Computed values

Formula  Symmetry  System  Functional  Remark  Result
an N dangling bond (backed by two Ga and one Al) near the interface of Si3N4 on the polar faces of Al0.25Ga0.75N  -  0.8 Å into the Al0.25Ga0.75N from interface 2, the N face, (000-1), of Al0.25Ga0.75N against Si3N4, total charge 0, reaction: N-H + H′2 → N-H′ + HH′  RPBE + transition-state theory with a kT/h prefactor  one path at one site in one model; more than one step, with one saddle converged; not checked against measurements  log10(k$_{f}$/s⁻¹) with zero-point energy correction at 125 °C -4.1; log10(k$_{f}$/s⁻¹) with zero-point energy correction at 400 °C 3.1; common logarithm of the zero-point-corrected back-reaction rate in s⁻¹ at 125 °C -4.1; common logarithm of the zero-point-corrected back-reaction rate in s⁻¹ at 400 °C 3.1
amorphous 3:1:1 indium-gallium-zinc oxide  -  O atom (neighbours Zn at 1.84 Å (which has 3 O), Zn at 1.89 Å (4 O), In at 2.07 Å (5 O); 2.65 Å from the defect) at an O vacancy (charge 0; the missing O was bonded to 3 In and 1 Zn; nearest metals In at 1.8 Å, In at 2.1 Å, Zn at 2.4 Å, In at 2.4 Å and Ga at 2.9 Å)  LAK with a full core hole on r2SCAN geometries  such values missed their lab check; a learned potential made the glass  O K-edge XAS onset shift vs. the same atom in the defect-free structure -0.13 eV; O K-edge XAS centroid shift vs. the same atom in the defect-free structure 0.03 eV
α-SiO$_{2}$ (quartz) (10$\bar{1}$0) with 7.6 vicinal Si–OH per nm²  -  etch step (*O)3SiF + HCl(g) → (*O)2SiClF + *OH (HCl breaking the Si-O back bond), 1.31 nm² cell  r2SCAN+rVV10  charges from the smooth valence density  sum of the Bader charges of the atoms from the gas phase at the TS -0.03 e; net Bader charge on the atoms originating from the gas, with the products adsorbed -0.05 e
Ru$_{2}$Si  Pnma, no. 62  complex formed by a ruthenium vacancy and the carbon interstitial ($\mathrm{V_{Ru}}$–$\mathrm{C_{i}}$), vacancy on the 4c Ru site whose nearest neighbor is Si at 2.44 Å, in another hole beside the vacant site  RPBE  not checked against measurements  formation energy relative to that of another arrangement of the same pair -0.21 eV; ΔE$_{f}$ relative to the most stable C site (Ru-rich limit set by E$_{f}$ = 0 for a native defect) 1.08 eV; ΔE$_{f}$ relative to the most stable C site (Si-rich limit set by E$_{f}$ = 0 for a native defect) 0.43 eV; formation energy relative to the most stable C site, at the midpoint of the chemical potential range 0.76 eV